Calculated properties

Formula  Symmetry  Case  Method  Result
Y3Ge5  Fdd2  dilute-limit Ta incorporation  PBEsol  dissolution energy of tantalum 0.51 eV; solution energy of Ta at the solubility limit 1.43 eV; volume change per Ta solute atom -14.4 Å³
ordered W0.75Mo0.25  Fm-3m  dilute-limit Ta incorporation  r²SCAN  dissolution energy of tantalum -0.60 eV; solution energy of Ta at the solubility limit 0.01 eV; volume change per Ta solute atom 1.6 Å³; solute–vacancy binding energy of tantalum -0.02 eV
Hf3YN4  P6_3/mmc  dilute-limit Ta incorporation  r²SCAN  dissolution energy of tantalum 0.13 eV; solution energy of Ta at the solubility limit 0.62 eV; volume change per Ta solute atom -2.0 Å³
Ru3Mo  P6_3/mmc  dilute-limit Ta incorporation  r²SCAN  dissolution energy of tantalum -0.63 eV; solution energy of Ta at the solubility limit 0.41 eV; volume change per Ta solute atom 2.2 Å³
rock-salt hafnium(III) nitride  Fm-3m  dilute-limit Ta incorporation  r²SCAN  dissolution energy of tantalum 0.56 eV; solution energy of Ta at the solubility limit 0.81 eV; volume change per Ta solute atom -2.0 Å³
Mo3Si4  I4/mmm  dilute-limit Ta incorporation  r²SCAN  dissolution energy of tantalum -0.38 eV; solution energy of Ta at the solubility limit 0.47 eV; volume change per Ta solute atom 2.5 Å³
MoB3  R-3m  dilute Ta solute  r²SCAN  dissolution energy of tantalum -2.31 eV; solution energy of Ta at the solubility limit 0.10 eV; volume change per Ta solute atom 2.3 Å³
Ti8CN7  Fm-3m  dilute-limit Ta incorporation  r²SCAN  dissolution energy of tantalum -0.82 eV; solution energy of Ta at the solubility limit 0.61 eV; volume change per Ta solute atom 2.7 Å³
Co6Fe  C2/m  dilute-limit Ta incorporation  r²SCAN  dissolution energy of tantalum 0.44 eV; solution energy of Ta at the solubility limit 0.86 eV; volume change per Ta solute atom 6.5 Å³
Hf4N3  R3m  dilute-limit Ta incorporation  r²SCAN  dissolution energy of tantalum 0.16 eV; solution energy of Ta at the solubility limit 0.16 eV; volume change per Ta solute atom -2.8 Å³
rock-salt zirconium(IV) carbide  Fm-3m  dilute-limit Ta incorporation  r²SCAN  dissolution energy of tantalum -1.80 eV; solution energy of Ta at the solubility limit -0.08 eV; volume change per Ta solute atom -4.8 Å³
hexagonal titanium diboride  -  dilute-limit Ta incorporation  r²SCAN  dissolution energy of tantalum -2.52 eV; solution energy of Ta at the solubility limit -0.15 eV; volume change per Ta solute atom 1.8 Å³
GaRu4Zr3  P4/mmm  dilute-limit Ta incorporation  r²SCAN  dissolution energy of tantalum -1.23 eV; solution energy of Ta at the solubility limit 0.49 eV; volume change per Ta solute atom -3.3 Å³
Ga2Zr6C  P2_1/c  dilute-limit Ta incorporation  r²SCAN  dissolution energy of tantalum 0.37 eV; solution energy of Ta at the solubility limit 0.37 eV; volume change per Ta solute atom -5.9 Å³
Hf8C4N  R-3m  dilute-limit Ta incorporation  r²SCAN  dissolution energy of tantalum 0.30 eV; solution energy of Ta at the solubility limit 0.30 eV; volume change per Ta solute atom -3.3 Å³
Zr6CN  P-31c  dilute Ta solute  r²SCAN  dissolution energy of tantalum 0.34 eV; solution energy of Ta at the solubility limit 0.34 eV; volume change per Ta solute atom -5.3 Å³
TiW3  Fm-3m  dilute Ta solute  r²SCAN  dissolution energy of tantalum -0.20 eV; solution energy of Ta at the solubility limit -0.06 eV; volume change per Ta solute atom 2.1 Å³
Ti5Si4  P4_12_12  dilute-limit Ta incorporation  r²SCAN  dissolution energy of tantalum -0.95 eV; solution energy of Ta at the solubility limit -0.17 eV; volume change per Ta solute atom 1.1 Å³
Co4Fe5  I4/mmm  dilute-limit Ta incorporation  r²SCAN  dissolution energy of tantalum 0.62 eV; solution energy of Ta at the solubility limit 0.73 eV; volume change per Ta solute atom 6.9 Å³
Zr2Hf3N4  C2/m  dilute-limit Ta incorporation  r²SCAN  dissolution energy of tantalum 0.97 eV; solution energy of Ta at the solubility limit 0.97 eV; volume change per Ta solute atom -3.5 Å³
dihafnium nitride  P4_2/mnm  dilute-limit Ta incorporation  r²SCAN  dissolution energy of tantalum 0.52 eV; solution energy of Ta at the solubility limit 0.52 eV; volume change per Ta solute atom -3.3 Å³